{"formula": "gaseous MoCpH(CO)⁺", "case": "doublet, cation of: carbonyl(cyclopentadienyl)hydridomolybdenum", "xc": "B2GP-PLYP-D3(BJ)//ωB97X-D3(BJ)", "electronic spin-state splitting E_quartet − E_doublet [eV]": 0.30}
{"formula": "HfO2:Ti (6.25 cat%) in the monoclinic P21/c phase", "case": "polar-phase (001) in-plane lattice, ε_∥ = -1%, this phase in its lowest-energy epitaxial orientation, single quasirandom Hf30Ti2O64 supercell", "xc": "r²SCAN+rVV10", "remark": "not checked against measurements", "shortest edge length of the pseudo-cubic unit cell [angstrom]": 4.949, "intermediate pseudo-cubic cell parameter [angstrom]": 5.170, "largest pseudocubic lattice parameter [angstrom]": 5.270}
{"formula": "fluorinated monoclinic HfO2(-111), with 18.3 F per nm²", "case": "surface Hf atom (bonded to 4 F and 4 O; 2.2 Å below the adsorbate-free surface's top heavy atom) beside intact adsorbed hexafluoroacetylacetone (enol), coverage 0.76 per nm²", "xc": "r²SCAN on r²SCAN+rVV10 geometries", "remark": "the surface is metastable, as it has a lower form; a bond of the surface opens", "Bader effective charge of hafnium in the ground state [e]": 2.75, "QTAIM charge of Hf in the presence of the core hole, including the hole's charge [e]": 2.94}
{"formula": "V_O in a-In-Ga-Zn-O (In:Ga:Zn = 4:2:3)", "case": "site mean, E_F set to the CBM, μ = ½E(O2)", "xc": "r2SCAN meta-GGA", "remark": "a learned potential made the glass; not checked against measurements; some of its traps are shallow in r2SCAN, and may ionise in a larger cell", "formation energy in charge state 0 [eV]": 3.64}
{"formula": "NaCl-type GaN with 25% Mg and 25% Ti substitution on the cation sublattice", "case": "fully relaxed Ga24Mg12Ti12N48 supercell, one special quasi-random structure", "xc": "DFT (PBEsol)", "remark": "not checked against measurements", "unit-cell dimension a [angstrom]": 4.251}
{"formula": "the gas-phase reaction InBr3(SMe2) → InBr3 + Me2S", "xc": "a collision-limit estimate on CCSD(T)//PBE0-D3(BJ)", "remark": "not checked against measurements", "log10 of the upper-bound first-order rate constant (s⁻¹) in the high-pressure limit at 200 °C": 6.5, "log10 of the upper-bound first-order rate constant (s⁻¹) in the high-pressure limit at 300 °C": 8.5, "log10 of the upper-bound first-order rate constant (s⁻¹) in the high-pressure limit at 400 °C": 9.9}
{"formula": "4-layer stack of InSe in AbbA BccB AbbA BccB stacking", "case": "stacking listed bottom to top, anions in uppercase, symmetric dual-gate doping, electronic temperature 300 K, fixed atomic positions", "xc": "r²SCAN+rVV10", "remark": "not checked against measurements", "n_3/n_tot (layers numbered from the bottom) at electron doping n_tot = 1×10¹³ cm⁻²": 0.28, "n_4/n_tot (layers numbered from the bottom) at electron doping n_tot = 1×10¹³ cm⁻²": 0.21, "n_1/n_tot (layers numbered from the bottom) at electron doping n_tot = 3×10¹³ cm⁻²": 0.27, "n_2/n_tot (layers numbered from the bottom) at electron doping n_tot = 3×10¹³ cm⁻²": 0.23, "n_3/n_tot (layers numbered from the bottom) at electron doping n_tot = 3×10¹³ cm⁻²": 0.22, "n_4/n_tot (layers numbered from the bottom) at electron doping n_tot = 3×10¹³ cm⁻²": 0.28}
{"formula": "solid Ir(C12H21Si)(C2H4)2 (C12H21Si has SMILES Cc1c(C)c([Si](C)(C)C)[c-](C)c1C)", "case": "molecular crystal, space group P-1, 2 formula units per primitive cell, hypothetical packing copied from the Rh analogue", "xc": "rev-vdW-DF2", "remark": "this method missed its lab check on differences between like compounds; this functional's sublimation energies depend on the pseudopotentials", "static-lattice sublimation energy [kJ/mol]": 115.9, "heat of sublimation at 298 K (approximated as static energy − 2RT) [kJ/mol]": 110.9, "energy required to separate the crystal into isolated molecules frozen at their crystal geometry [kJ/mol]": 120.4, "intramolecular energy change on going from the crystal conformation to the relaxed gas-phase conformation [kJ/mol]": -4.5}
{"formula": "hydrogenated amorphous silicon-carbon alloy (a-SiC:H) with 42 at.% H (model composition Si40C44H60)", "case": "one Ar atom, most stable location in one simulation box, center-to-nearest-atom distance in undisturbed glass: 2.85 Å, shortest contact: Ar···H 2.86 Å", "xc": "rev-vdW-DF2 on r²SCAN+rVV10 geometries", "remark": "not checked against measurements; the glass is a bond-switching model", "insertion energy (from the gas phase, negative when bound) [eV]": -0.30}
{"formula": "SiI3CH2CHCH2* dissociation to CH2CHCH2* + SiI3* on CoSi2(111)-Si", "xc": "optB88-vdW//rev-vdW-DF2", "remark": "not checked against measurements", "reaction energy relative to isolated adsorbed species, without coadsorbate interactions [eV]": -0.80}
{"formula": "a 3-atom Ni cluster on bare AlN(10-10)", "case": "lowest form found, unreacted with the surface", "xc": "DFT (PBEsol)", "remark": "the same calculation in r2SCAN+rVV10 missed its lab check; a cluster changed between flat and heaped in this method; the heaped form may be barely stable, or a saddle", "island binding energy per atom with respect to well-separated adatoms (> 0 if bound) [eV]": 0.76, "ΔE for detaching one adatom to infinite separation on the surface [eV]": 1.18, "E_form per atom (vs. bulk metal) [eV]": 1.36, "per-atom atomisation energy of the adsorbed cluster into gas-phase atoms, leaving the clean slab [eV]": 4.10}
{"formula": "the gas-phase reaction WF6 + H2O → WF5(OH) + HF", "xc": "r²SCAN-D4//PBE0-D3(BJ)", "remark": "not checked against measurements; the barrier from the reactants' complex may be much higher", "one-step enthalpic barrier at 298 K, measured from the isolated reactants [kJ/mol]": 59.4}